Calculated properties

[HSE06-D3(BJ)//r2SCAN+rVV10] (10-10) surface of AlN with one OH bonded to each outermost aluminum atom and one H to each outermost nitrogen atom, etch step *Al + *OH + HF(g) + H2O(g) → *Al-F + H2O(g) + H2O(g) (HF turning OH into H2O, with H2O as the proton's relay), 0.93 nm² cell (remark: the surface is metastable, as it has a lower form): vacuum-aligned lowest unoccupied level of the product slab, free of gaseous products = -1.91 eV
[HSE06-D3(BJ)//r2SCAN+rVV10] α-cristobalite SiO2(101) with a single-silanol surface concentration of 4.9 × 10¹⁴ cm⁻², reaction O-Zr(C5H5)(NMe2)2* + H2O2 → O-Zr(C5H5)(NMe2)(OOH)* + HNMe2 (co-reactant's ligand exchange; following O-H* + ZrCp(NMe2)3 → O-Zr(C5H5)(NMe2)2* + HNMe2; the grafted Zr is bonded to one O of the surface), 1.63 nm² cell: lowest unoccupied energy level of the product slab with respect to vacuum, without any gaseous by-product = -1.23 eV